Computed values

Crystal; Symmetry; Method; net magnetization [Bohr magnetons per atom]
Na₂BaOsO₅; No. 71; r2SCAN meta-GGA; 0.00